Calculated properties

| crystal | symmetry | functional | remark | result |
|---|---|---|---|---|
| P-31m Ta<sub>2</sub>N (0001)/Pnnm RuAs<sub>2</sub> (010) interface | - | r2SCAN+rVV10 | - | minimum interfacial distance 2.55 Å; interface dipole potential step ΔV 0.0807 eV |
| I4/mmm Sr<sub>3</sub>Ti<sub>2</sub>O<sub>7</sub> (001)/I-4 Cu<sub>2</sub>ZnSnS<sub>4</sub> (001) interface, lattice match 2 | - | r2SCAN+rVV10 | - | work of separation W<sub>sep</sub> 1.17 J/m2; minimum interfacial distance 2.02 Å; interface dipole potential step ΔV -2.25 eV |
| I4/mmm NbGa3(001) on P21/c Ca3WO6(010) | - | r2SCAN+rVV10 | - | minimum interfacial distance 1.98 Å; interface dipole potential step ΔV 1.22 eV |
| TaNbO4 | C2/m | r²SCAN | - | formation energy per atom -2.82 eV atom⁻¹ |
| Im-3m V(110) on P21/c As2Se3(010) | - | r2SCAN+rVV10 | this method failed a lab check: work of separation | work of separation W<sub>sep</sub> 2.94 J/m2 |
| Pm-3m KMgH3(100) on Pm-3m SrTiO3(100) | - | r2SCAN+rVV10 | - | minimum interfacial distance 1.90 Å |
| monolayer MoSSe (S side down) on TiC(100) | - | r2SCAN+rVV10 | - | unrelaxed work of adhesion 0.482 J/m2; interfacial spacing 3.01 Å; WF of the contact 4.67 eV; sheet-induced vacuum level shift -0.623 eV |
| a-HfO<sub>2</sub> with a Be<sub>3</sub>Au overlayer | - | r2SCAN with HSE06 band edges | a learned potential made the glass; doubtful | hole injection barrier 4.29 eV |
| IrSi on InGaAs2(001) | - | r²SCAN | - | interfacial energy 1.29 J/m2 |
| Fm-3m Co2MnGa(100) on Fm-3m CaSe(100) | - | r2SCAN+rVV10 with HSE06 band edges | this method failed a lab check: a barrier's change between two metals on one substrate | electron injection barrier 0.619 eV; hole injection barrier 2.23 eV |
| Fm-3m Au (111)/P2<sub>1</sub>2<sub>1</sub>2<sub>1</sub> Ag<sub>2</sub>SiO<sub>3</sub> (010) interface | - | r2SCAN+rVV10 | this method failed a lab check: work of separation | work of separation W<sub>sep</sub> 1.47 J/m2 |
| Fm-3m TiN (100) contact on Pm-3m CsHgF<sub>3</sub> (100) | - | r2SCAN+rVV10 with HSE06 band edges | this method failed a lab check: a barrier's change between two metals on one substrate | electron injection barrier 1.05 eV; hole injection barrier 1.28 eV |
| I4/mmm In (101)/P-62m Pd<sub>2</sub>Si (0001) interface | - | r2SCAN+rVV10 | - | work of separation W<sub>sep</sub> 2.07 J/m2; minimum interfacial distance 2.70 Å; work function difference (In minus Pd<sub>2</sub>Si) -0.688 eV |
| P21/m NbSe3(001) on Cmcm Al2TiO5(010) | - | r2SCAN+rVV10 with HSE06 band edges | this method failed a lab check: a barrier's change between two metals on one substrate | electron injection barrier 0.466 eV; hole injection barrier 4.26 eV |
| Fm-3m Al (100) contact on Ia-3 Gd<sub>2</sub>O<sub>3</sub> (110), lattice match 2 | - | r2SCAN+rVV10 with HSE06 band edges | this method failed a lab check: a barrier's change between two metals on one substrate; 4f levels left out | electron injection barrier 1.23 eV; hole injection barrier 4.16 eV |
| P-3m1 NiTe<sub>2</sub> (0001)/Fm-3m Au (111) interface | - | r2SCAN+rVV10 | - | work of separation W<sub>sep</sub> 1.21 J/m2; minimum interfacial distance 2.76 Å; work function difference (NiTe<sub>2</sub> minus Au) -0.567 eV |
| R-3 Ba<sub>2</sub>BiSbO<sub>6</sub> (11-20)/F-43m BAs (110) interface | - | r2SCAN+rVV10 | - | work of separation W<sub>sep</sub> 2.13 J/m2; minimum interfacial distance 1.38 Å; interface dipole potential step ΔV -0.914 eV |
| MoSTe/HfSeS van der Waals heterostructure | - | r2SCAN+rVV10 | unreliable, as it has next to no gap | E<sub>bind</sub> 15.9 meV Å⁻²; interlayer spacing 3.63 Å; potential step due to the interface dipole -0.200 eV |
| Fm-3m LiI (100)/Pm-3m Ca<sub>3</sub>BiN (100) heterojunction, lattice match 2 | - | r2SCAN+rVV10 with HSE06 band edges | - | valence band offset E<sub>v</sub>(LiI) − E<sub>v</sub>(Ca<sub>3</sub>BiN) -3.62 eV; conduction band offset E<sub>c</sub>(LiI) − E<sub>c</sub>(Ca<sub>3</sub>BiN) 0.635 eV |
| P-4m2 InGaP<sub>2</sub> (100) [zincblende (110)]/R-3c AlF<sub>3</sub> (10-14) heterojunction | - | r2SCAN+rVV10 with HSE06 band edges | - | valence band offset E<sub>v</sub>(InGaP<sub>2</sub>) − E<sub>v</sub>(AlF<sub>3</sub>) 6.53 eV; conduction band offset E<sub>c</sub>(InGaP<sub>2</sub>) − E<sub>c</sub>(AlF<sub>3</sub>) -2.44 eV |
| Ru2Si on CdSe(10-10) | - | r²SCAN | - | interfacial energy 1.36 J/m2 |
| Pm-3m VTc(110) on F-43m GaP(110) | - | r2SCAN+rVV10 | - | minimum interfacial distance 2.31 Å; interface dipole potential step ΔV 0.0601 eV |
| Os(0001) on Zr-ended SrZrO3(010) (orthorhombic perovskite structure) | - | r2SCAN+rVV10 with HSE06 band edges | - | electron injection barrier 2.13 eV |
| Immm K2PtS2(011) on P63mc ZnO(11-20) | - | r2SCAN+rVV10 | - | work of separation W<sub>sep</sub> 0.719 J/m2; minimum interfacial distance 2.51 Å; interface dipole potential step ΔV -1.96 eV |
| R-3m KLaS<sub>2</sub> (10-14)/Pm-3m Sr<sub>3</sub>BiN (110) interface | - | r2SCAN+rVV10 | - | work of separation W<sub>sep</sub> 0.680 J/m2; minimum interfacial distance 2.18 Å; interface dipole potential step ΔV 0.904 eV |
| LaOBr/In2Se3-tet van der Waals heterostructure | - | r2SCAN+rVV10 with HSE06 band edges | this method failed a lab check: barrier for holes | valence band offset E<sub>v</sub>(In<sub>2</sub>Se<sub>3</sub>-tet) − E<sub>v</sub>(LaOBr) 2.42 eV |
| Mo(110) on Ca-ended CaTiO3(010) (orthorhombic perovskite structure) | - | r2SCAN+rVV10 | - | interfacial separation 2.42 Å |
| BeCdS<sub>2</sub> | I-42d | HSE06 with spin-orbit coupling where it matters, at 300 K | - | hole density-of-states effective mass (HSE06) 0.90 m₀ |
| WSi<sub>2</sub>N<sub>4</sub>/ZrSSe van der Waals heterostructure | - | r2SCAN+rVV10 | - | E<sub>bind</sub> 16.7 meV Å⁻²; interlayer spacing 3.35 Å; potential step due to the interface dipole -0.145 eV |
| FeSc<sub>2</sub>Si<sub>2</sub> | C2/m | r²SCAN | - | r²SCAN adhesion energy per unit area on magnesium (0001) 1.23 J/m2; r2SCAN interface energy with Mg(0001) 0.66 J/m2; ratio of work of adhesion to work of cohesion for the interface with Mg(0001) (DFT-r2SCAN) 1.007 |
| Fm-3m Ag (100)/P4<sub>2</sub>/mnm GeO<sub>2</sub> (100) interface | - | r2SCAN+rVV10 | this method failed a lab check: work of separation | work of separation W<sub>sep</sub> 0.748 J/m2 |
| Fd-3m Si (110)/P-4m2 InGaP<sub>2</sub> (112) [zincblende (110)] heterojunction, lattice match 2 | - | r2SCAN+rVV10 with HSE06 band edges | - | valence band offset E<sub>v</sub>(Si) − E<sub>v</sub>(InGaP<sub>2</sub>) 0.0452 eV; conduction band offset E<sub>c</sub>(Si) − E<sub>c</sub>(InGaP<sub>2</sub>) -0.620 eV |